First-principles data

When interstitial Mo in monoclinic HfO2 (P21/c) (charge -1, spin 1/2, about C1 symmetry) is calculated with PBEsol on HSE06 geometries, the total net spin on hafnium atoms is 0.01 electrons, the total net spin on molybdenum atoms is 0.76 electrons and the total net spin on oxygen atoms is 0.23 electrons.
We ran optB88-vdW//rev-vdW-DF2 on MoF<sub>2</sub> adsorbed on the Mo (321) facet (remark: the same calculation in rev-vdW-DF2 missed its lab check; some starts fell apart, so it may be short-lived) and found that its E<sub>f</sub> [reference phases: Mo(s), HF(g), H<sub>2</sub>(g)] is -2.64 eV.
When monoclinic (P21/c) ZrO2 with Y on 6.25% of the cation sites, Sc on 6.25% of the cation sites and compensating vacancies on 3.12% of the O sites (stress-free, one quasi-random Zr28Y2Sc2O62 cell) is calculated with HSE06, the mean static k value at fixed strain is 18.7, the lowest principal clamped static permittivity ε^S is 16.5, the intermediate principal static κ at fixed strain is 19.2 and the ε<sub>max</sub>^S (static, largest principal value) is 20.6.
We ran harmonic transition-state theory on rev-vdW-DF2 on the reaction Ru(Me-amd)2(CO)2* + O* → Ru(Me-amd)2(CO)* + CO2* on Ru(10-15) (Me-amd: N,N'-dimethylacetamidinate) (remark: this method missed its lab check on barriers; only an estimate, as no saddle converged) and found that its log10 of the forward rate constant in s⁻¹ at 200 °C, per site at unit coverages is -7.9, its log10 of the forward rate constant in s⁻¹ at 300 °C, per site at unit coverages is -4.0, its log10 of the forward rate constant in s⁻¹ at 400 °C, per site at unit coverages is -1.3 and its log10 of the backward rate constant in site⁻¹ s⁻¹ at 300 °C and unit coverages is -6.0.
When the product complex for the gas-phase ligand-exchange reaction Si(CH<sub>3</sub>)<sub>4</sub> + BH<sub>3</sub> → SiH(CH<sub>3</sub>)<sub>3</sub> + BH<sub>2</sub>CH<sub>3</sub> (spin multiplicity 1) is calculated with ωB97X-D3(BJ), the B–C separation for the bond created by the reaction is 1.60 Å and the Mayer bond order for the boron–carbon bond established in the course of the reaction is 1.15.
We ran harmonic transition-state theory on optB88-vdW//rev-vdW-DF2 on the reaction Ti(CH3)2Cp2* + H* → Ti(CH3)2(Cp)* + CpH* on Si-terminated C54-TiSi2(111) (remark: the same calculation in rev-vdW-DF2 missed its lab check on barriers; only an estimate, as no saddle converged) and found that its log10 of the forward rate constant in s⁻¹ at 200 °C, per site at unit coverages is -7.7, its log10 of the forward rate constant in s⁻¹ at 300 °C, per site at unit coverages is -4.0, its log10 of the forward rate constant in s⁻¹ at 400 °C, per site at unit coverages is -1.4 and its log10 of the backward rate constant in site⁻¹ s⁻¹ at 300 °C and unit coverages is -1.3.
When an ordered monolayer of the carboxylic acid C13H26O2 (R-COOH → RCOO* + H*, R = dodecyl, H* on a surface anion) on clean (101) facet of anatase-phase TiO<sub>2</sub> (areal density 5.17 nm⁻², 2-molecule supercell) is calculated with rev-vdW-DF2 (remark: not checked against measurements), the reaction energy per molecule relative to the uncoated surface and gas-phase molecules (negative = favorable) is -2.13 eV and the area-normalised energy of reaction between the uncoated substrate and the vapour (negative when exothermic) is -11.0 eV/nm².
When the reaction O-H* + Hf(NO3)4 → O-Hf(NO3)3* + HNO3 on monoclinic ZrO<sub>2</sub>(-111), hydroxylated (4.5 bridging OH per nm²) (10 Pa gas pressure, 1.33 nm² cell) is calculated with transition-state theory on ωB97M-V//r2SCAN+rVV10 (remark: r2SCAN+rVV10 missed its lab check on sticking probabilities; a higher saddle may lie on the way; a lower path may exist; includes a rearrangement of the surface; the adsorbed molecule has a nearly broken bond; the saddle may be that of another motion), the Arrhenius activation energy of the reaction from the adsorbed state at 250 °C is 1.77 eV and the log10 of the rate constant from the adsorbed state in s⁻¹ at 250 °C is -3.8.
We ran r2SCAN+rVV10 on Y-substituted polar orthorhombic ZrO<sub>2</sub> with Y on 6.25% of cation sites and 1.56% of the O sites vacant to compensate it (lattice-matched to the polar phase's (111) plane under -1% biaxial strain, own minimum-energy orientation, cation disorder from a single Zr<sub>30</sub>Y<sub>2</sub>O<sub>63</sub> SQS) and found that its CN_eff(Y) is 6.4, its mean interatomic distance from Y to its bonded neighbors is 2.252 Å, its CN_eff(Zr) is 6.7, its mean interatomic distance from Zr to its bonded neighbors is 2.138 Å, its CN_eff(O) is 3.4 and its mean interatomic distance from O to its bonded neighbors is 2.142 Å.
When an O atom (neighbours Zn at 1.90 Å (which has 3 O), Ga at 1.96 Å (5 O), In at 2.23 Å (5 O), In at 2.49 Å (5 O); 3.26 Å from the defect) at an O vacancy (charge +2; the missing O was bonded to 1 Ga and 2 Zn; nearest metals Zn at 2.1 Å, Zn at 3.1 Å, Zn at 3.3 Å, Zn at 3.4 Å and In at 3.4 Å) in amorphous InGaZnO4 of low density (5.24 g/cm³) is calculated with HSE06 on r2SCAN geometries (remark: such values missed their lab check; a learned potential made the glass; includes a lasting rearrangement of the glass), the nuclear quadrupole coupling constant C_Q of ¹⁷O is 1.95 MHz and the η<sub>Q</sub> is 0.41.
When CH<sub>3</sub>CH<sub>2</sub>CH<sub>2</sub>CH<sub>3</sub> adsorbed on the Ir (211) facet is calculated with rev-vdW-DF2, the ΔZPE of adsorption is -0.08 eV, the q<sub>ads</sub> (Bader) is 0.08 e, the adsorption-induced work function change at a coverage of one adsorbate per 1.09 nm² is -0.65 eV and the wavenumber of the stiffest harmonic adsorbate mode is 3027 cm^-1.
When near-interface V_N, Si<sub>3</sub>N<sub>4</sub> on the polar faces of Al<sub>0.25</sub>Ga<sub>0.75</sub>N (Si<sub>3</sub>N<sub>4</sub>/Al<sub>0.25</sub>Ga<sub>0.75</sub>N interface #2 (N-polar, (000-1)), 1.8 Å on the amorphous Si<sub>3</sub>N<sub>4</sub> side, bonded to 3 Si, E<sub>F</sub> at the valence-band top of Al<sub>0.25</sub>Ga<sub>0.75</sub>N, N<sub>2</sub> molecules as reference) is calculated with HISS (remark: one site in one model; not checked against measurements), the formation energy, charge state +3 is -3.58 eV, the formation energy, charge state +2 is -2.04 eV, the formation energy, charge state +1 is 0.40 eV and the formation energy, charge state -1 is 5.99 eV.